DFT results

Within PBE, ZnSiAsSb (R3m) (-1% biaxial strain in the (0001) plane) is found to have an out-of-plane strain ε_⊥ for the (0001) orientation of 0.609 %.

Within rev-vdW-DF2, ScGe2SbTe5 (P3m1) (+2% biaxial strain in the (0001) plane) is found to have an out-of-plane strain ε_⊥ for the (0001) orientation of -1.591 %.

Within PBEsol, δ-WN (+0.8% biaxial strain in the (0001) plane) is found to have an out-of-plane strain ε_⊥ for the (0001) orientation of -0.651 %.

Hf5ZrN6 (P-6m2) (-2% biaxial strain in the (0001) plane) was studied in r2SCAN, where its out-of-plane strain ε_⊥ for the (0001) orientation equals 0.899 %.

Within rev-vdW-DF2, WC (R3m) (-3.6% biaxial strain in the (0001) plane) is found to have an out-of-plane strain ε_⊥ for the (0001) orientation of 2.531 %.

Mg2GeSiO6 (R3) (-0.5% biaxial strain in the (0001) plane) was studied in PBEsol, where its out-of-plane strain ε_⊥ for the (0001) orientation equals 0.259 %.

Within PBE+D3(BJ), ordered MoSe1.5Te0.5 (P3m1) (-1.6% biaxial strain in the (0001) plane) is found to have an out-of-plane strain ε_⊥ for the (0001) orientation of 0.688 %.

Within PBEsol, Cd5Zn3SSe7 (R3m) (-2.4% biaxial strain in the (0001) plane) is found to have an out-of-plane strain ε_⊥ for the (0001) orientation of 1.993 %.

ordered GaP0.2As0.8 (R3m) (-0.5% biaxial strain in the (0001) plane) was studied in PBE, where its out-of-plane strain ε_⊥ for the (0001) orientation equals 0.211 %.

Cd2Zn6S7Se (P3m1) (+1.6% biaxial strain in the (0001) plane) was studied in PBEsol (remark: doubtful), where its out-of-plane strain ε_⊥ for the (0001) orientation equals -0.993 %.

Within PBEsol, TaMoCo6 (P-6m2) (-1.5% biaxial strain in the (0001) plane) is found to have an out-of-plane strain ε_⊥ for the (0001) orientation of 0.934 %.

Within PBE+D3(BJ), FePSe3 (R-3) (-1% biaxial strain in the (0001) plane) (remark: doubtful) is found to have an out-of-plane strain ε_⊥ for the (0001) orientation of 1.881 %.